Computed values

At the r²SCAN+U level, Rb₃CdFe₂F₉ (space group No. 5) shows a magnetic moment of 0.00 Bohr magnetons per atom.
According to r2SCAN, BaNiAl₄ (space group No. 51) has a heat of formation of -0.41 eV per atom.
At the r2SCAN level, PdInTe (space group No. 216) shows a mean Bader charge on palladium atoms of -0.41 e, a mean Bader charge on indium atoms of 0.68 e and a mean Bader charge on tellurium atoms of -0.27 e.
According to r²SCAN+U+rVV10, AgFe2Br8 (space group C2/m) has a calculated E_g of 0.20 eV.
At the r2SCAN level, PbYbF₆ (space group No. 12) shows a b-axis hole effective mass of 3.7 m_0, a hole mass 13° off the ab-plane normal of 13 m_0 and an effective hole mass along a direction 13° from the a axis of 16 m_0.
According to r2SCAN, Pb₂ZnF₆ (space group No. 138) has a V_zz(Pb) of -6.96 ×10²¹ V/m², an asymmetry parameter of the electric field gradient at Pb of 0.09, a V_zz(Zn) of 2.23 ×10²¹ V/m², an asymmetry parameter of the electric field gradient at Zn of 0.56, a Zn quadrupolar coupling constant C_Q (absolute value) of 6.57 MHz and a frequency of the uppermost Zn NQR line of 1.87 MHz.
According to r2SCAN, LaMg11Al (space group C2/m) has an interstitial electron count per f.u. of 4.39.
At the r2SCAN level, CrMnFeGe (space group Imm2) shows an atomic volume of 13.3 Å3/atom.
According to r²SCAN with spin–orbit coupling, Pb₃V₂O₈ (space group No. 166) has a valence-band spin splitting of 0.00 meV, a valence-band spin-splitting strength α_v of 0.00 eV Å, a spin-orbit-induced spin splitting in the conduction band of 0.00 meV and a SOC-induced spin-splitting parameter α (conduction band) of 0.00 eV Å.
At the r²SCAN shifted to the HSE06 gap level, Ba₃Tm₄O₉ (space group No. 155) shows an ordinary index n_o at 589 nm (E ⊥ c) of 1.96 and a c-axis refractive index at 589 nm of 1.99.
At the r²SCAN+rVV10 level, Pb₄SeBr₆ (space group No. 44) shows a m*_DOS (electrons) of 0.61 m_0, a CB effective density of states at 300 K of 1.2e+19 per cm³, an energy offset of the second conduction band from the first of 0.34 eV, a m_h* of 5.3 m_0, a m*_DOS,h of 6.8 m_0 and an effective valence band density of states (300 K) of 4.5e+20 per cm³.
According to r²SCAN+rVV10 shifted to the HSE06 gap, Na3BaSr2Bi3 (space group Amm2) has an index of refraction along a at a wavelength of 589 nm of 3.37, a n_b(589 nm) of 4.44 and a c-axis refractive index at 589 nm of 4.82.
At the r²SCAN+rVV10 shifted to the HSE06 gap level, C₂₀H₁₄Co (space group No. 2) shows a calculated onset–gap separation (E_onset − E_gap) of 0.01 eV, an E_onset (direct absorption, α = 10/μm) of 4.38 eV, an α_dir(589 nm) of 4.1 per μm and an ideal solar cell efficiency η (thickness L = 0.5 μm, direct absorption) of 15.4 %.
According to r²SCAN+rVV10 shifted to the HSE06 gap, Pb₃Bi₂S₆ (space group No. 12) has an index of refraction at 589 nm almost perpendicular to the ab-plane of 4.06, a refractive index at 589 nm in a direction 9° from the a axis of 4.50 and a n_b(589 nm) of 4.96.
At the r2SCAN level, TaNiIr (space group No. 194) shows an ε_2^inter(0.5 eV) of 44, an ε_2^inter(0.75 eV) of 44, an ε_2^inter(1 eV) of 33, an ε_2^inter(1.25 eV) of 34, an ε_2^inter(1.5 eV) of 28 and an ε_2^inter(2 eV) of 17.
According to HSE06, LiSrRhH₆ (space group No. 216) has a calculated E_g of 4.28 eV.